{"formula": "monoclinic AgIn(SO4)2", "sg": "C2/m", "case": "electron transport", "xc": "r2SCAN with spin–orbit coupling", "Seebeck coefficient at 300 K (doping 1e+18 per cm³) [μV/K]": -403, "Seebeck coefficient at 300 K (doping 1e+19 per cm³) [μV/K]": -213, "Seebeck coefficient at 300 K (doping 1e+20 per cm³) [μV/K]": -68}
{"formula": "rhombohedral Ba4SrTe5", "sg": "R-3m", "case": "electron transport", "xc": "r2SCAN with spin–orbit coupling", "Seebeck coefficient at 300 K (doping 1e+18 per cm³) [μV/K]": -488, "Seebeck coefficient at 300 K (doping 1e+19 per cm³) [μV/K]": -292, "Seebeck coefficient at 300 K (doping 1e+20 per cm³) [μV/K]": -118, "Seebeck coefficient at 300 K (doping 1e+21 per cm³) [μV/K]": -32}
{"formula": "Zn2TeSe", "sg": "P-4m2", "case": "holes", "xc": "HSE06 with spin–orbit coupling", "Seebeck coefficient at 300 K (doping 1e+18 per cm³) [μV/K]": 380, "Seebeck coefficient at 300 K (doping 1e+19 per cm³) [μV/K]": 206, "Seebeck coefficient at 300 K (doping 1e+20 per cm³) [μV/K]": 103, "Seebeck coefficient at 300 K (doping 1e+21 per cm³) [μV/K]": 33}
{"formula": "zircon erbium orthovanadate", "case": "holes", "xc": "r2SCAN with spin–orbit coupling", "Seebeck coefficient at 300 K (doping 1e+18 per cm³) [μV/K]": 716, "Seebeck coefficient at 300 K (doping 1e+19 per cm³) [μV/K]": 518, "Seebeck coefficient at 300 K (doping 1e+20 per cm³) [μV/K]": 321, "Seebeck coefficient at 300 K (doping 1e+21 per cm³) [μV/K]": 142}